Computed values

Q: What does transition-state theory on HSE06-D3(BJ)//r2SCAN+rVV10 give for tricarbonyl(1,3-cyclohexadiene)ruthenium adsorbed on a full inhibitor layer of trimethoxy(propyl)silane (bound by Si(nPr)(OMe)3 + H* → SiC5H13O2* + CH4O; 2.8 per nm²), less one molecule per cell, on amorphous SiO2 film surface with an areal OH density of 4.1/nm² (surface cell area 1.45 nm²) (remark: not checked against measurements; one patch of a glass that a learned potential made; the slab has a lower form; with estimated vibrations)?
A: The Arrhenius activation energy of molecular desorption at 250 °C is 0.65 eV, the log10 of the rate constant for non-dissociative desorption in s⁻¹ at 150 °C is 10.3, the log10 of the rate constant for non-dissociative desorption in s⁻¹ at 250 °C is 11.8 and the log10 of the rate constant for non-dissociative desorption in s⁻¹ at 350 °C is 12.8.